Calculated properties

1. deposition of solid Ni by NiCl2(g) + HCOOH(g) → Ni(s) + CO2(g) + 2 HCl(g): RPBE//rev-vdW-DF2 (remark: this method missed its lab check, putting depositions too far uphill) ΔE_elec of reaction -1.08 eV, ΔG_rxn (200 °C, each gas at 1 bar) -1.65 eV, ΔG_rxn (300 °C, each gas at 1 bar) -1.74 eV, ΔG_rxn (400 °C, each gas at 1 bar) -1.82 eV
2. reaction Ta((CH3)3CN)(N(CH3)2)3(g) + 2 SiH2Cl2(g) → TaSi2(s) + CH3C(CH2)CH3(g) + 2 CH3NCH2(g) + 2 HCN(g) + 7/2 H2(g) + 4 HCl(g): rev-vdW-DF2 (remark: this method missed its lab check, putting depositions too far uphill) ΔE_elec of reaction 9.56 eV, ΔG_rxn (200 °C, each gas at 1 bar) 2.13 eV, ΔG_rxn (300 °C, each gas at 1 bar) 0.83 eV, ΔG_rxn (400 °C, each gas at 1 bar) -0.49 eV
3. reaction Rh(MeCp)(chd)(g) + 63/2 H2O2(g) → Rh(s) + 12 CO2(g) + 39 H2O(g), chd: 1,3-cyclohexadiene: optB88-vdW//rev-vdW-DF2 (remark: this method missed its lab check, putting depositions too far uphill) ΔE_elec of reaction -97.59 eV, ΔG_rxn (200 °C, each gas at 1 bar) -110.19 eV, ΔG_rxn (300 °C, each gas at 1 bar) -112.69 eV, ΔG_rxn (400 °C, each gas at 1 bar) -115.11 eV
4. the reaction Hf(CH3O)(MeCp)2(CH3)(g) + SiH2Cl2(g) → HfSi(s) + 2 cyclo[C(CH2)CHCHCHCH](g) + HCHO(g) + H2(g) + CH4(g) + 2 HCl(g): optB88-vdW//rev-vdW-DF2 (remark: this method missed its lab check, putting depositions too far uphill) ΔE_elec of reaction 6.78 eV, ΔG_rxn (200 °C, each gas at 1 bar) 3.02 eV, ΔG_rxn (300 °C, each gas at 1 bar) 2.34 eV, ΔG_rxn (400 °C, each gas at 1 bar) 1.66 eV
5. the reaction Ru(EtCp)(dmpd)(g) + 13/3 HCHO(g) → Ru(s) + 7 C2H2(g) + 13/3 CO(g) + 22/3 H2(g), dmpd: 2,4-dimethylpentadienyl: RPBE//rev-vdW-DF2 (remark: this method missed its lab check, putting depositions too far uphill) ΔE_elec of reaction 17.13 eV, ΔG_rxn (200 °C, each gas at 1 bar) 5.81 eV, ΔG_rxn (300 °C, each gas at 1 bar) 3.86 eV, ΔG_rxn (400 °C, each gas at 1 bar) 1.90 eV
6. reaction Ir(CH2CHCHCH2)Cp(g) + 10 H2O(g) → Ir(s) + CH2CHCHCH2(g) + 5 CO2(g) + 25/2 H2(g): optB88-vdW//rev-vdW-DF2 (remark: this method missed its lab check, putting depositions too far uphill) ΔE_elec of reaction 2.66 eV, ΔG_rxn (200 °C, each gas at 1 bar) -3.48 eV, ΔG_rxn (300 °C, each gas at 1 bar) -4.30 eV, ΔG_rxn (400 °C, each gas at 1 bar) -5.15 eV
7. reaction TiCpCl3(g) + 7/2 SiH2Cl2(g) → TiSi2(s) + 3/2 SiCl2(g) + 5/2 C2H2(g) + 7 HCl(g): optB88-vdW//rev-vdW-DF2 (remark: this method missed its lab check, putting depositions too far uphill) ΔE_elec of reaction 13.87 eV, ΔG_rxn (200 °C, each gas at 1 bar) 9.03 eV, ΔG_rxn (300 °C, each gas at 1 bar) 8.12 eV, ΔG_rxn (400 °C, each gas at 1 bar) 7.20 eV
8. the reaction Sc(MeCp)3(g) + SiHCl3(g) → ScSi(s) + 3 cyclo[C(CH2)CHCHCHCH](g) + 1/2 H2(g) + 3 HCl(g): RPBE//rev-vdW-DF2 (remark: this method missed its lab check, putting depositions too far uphill) ΔE_elec of reaction 6.61 eV, ΔG_rxn (200 °C, each gas at 1 bar) 3.00 eV, ΔG_rxn (300 °C, each gas at 1 bar) 2.36 eV, ΔG_rxn (400 °C, each gas at 1 bar) 1.71 eV